WC gives the (111) facet of strontiofluorite (SrF₂) (16.6 Å thick film) a calculated Eg of 6.64 eV.
r2SCAN gives B2 PdAl (space group Pm-3m) a DOS within ~0.2 eV of EF of 0.299 states/eV per atom and an average Fermi velocity of 11.00 10⁵ m/s.
r2SCAN predicts that LaSO(110) surface (space group Cmce, orthorhombic) (5.4 Å thick film) has a surface energy per unit area of 0.96 J/m^2.
r2SCAN+D4 predicts that a neutral Se vacancy defect (v_Se) (site 2 of 3) in Cd₆SSe₅ (space group R3, rhombohedral) (relative to the pure elements, supercell of 24 atoms) (remark: doubtful: it includes the strain energy of another functional's geometry) has a formation energy of 3.24 eV.
r2SCAN gives AuCu₃Sn₄ (space group P2/m, monoclinic) a DOS within ~0.4 eV of EF of 0.324 states/eV per atom.
PBE gives LiAgCl₂ (space group Pmmn, orthorhombic) an atomic volume of 20.0 Å³ per atom.
PET-OMat-S (machine-learned potential) gives RhCoNiAl₃ (space group Immm, orthorhombic) an E_form of -0.74 eV per atom.
PBEsol predicts that BaCaNb₂O₆ (space group P4/mmm, tetragonal) has a DOS within ~0.4 eV of EF of 0.241 states/eV per atom.
PBE gives GaLuO₃ (space group R3c, rhombohedral) an electron effective mass m* of 0.35 mₑ.
PBE+D3 gives Ag₄GeCS₆ (space group Cm, monoclinic) a calculated Eg of 0.62 eV.
LDA gives the (100) surface of In5P2As2Sb (space group I-4m2) (4.3 Å film) an E_vac − E_CBM of 3.92 eV.
LAK predicts that TiAlO₃ (space group R3c, rhombohedral) (remark: doubtful: it includes the strain energy of another functional's geometry) has an E_form of -3.14 eV per atom.
PBE predicts that ScGa₃O₆ (space group R3, rhombohedral) (remark: doubtful: it includes the strain energy of another functional's geometry) has an E_form of -2.17 eV per atom.
vdW-DF-cx gives the (11-20) surface of Ga2Al3Sb5 (space group Cm) (8.7 Å film) (remark: doubtful: it includes the strain energy of another functional's geometry) a surface energy per unit area of 0.68 J/m^2.
As measured, bulk MgO (rocksalt, Fm-3m) has a band gap of 7.5 eV (direct). PBEsol gives MgO(001) surface (space group Fm-3m, cubic) (12.6 Å thick film) a calculated Eg of 3.69 eV.
PET-MAD-S 1.6+D3(BJ) (machine-learned potential) gives a sheet of Hf2Pt2Se3S5 a mixing energy relative to isostructural HfPtSe₄ and HfPtS₄ sheets of -14.46 meV/atom.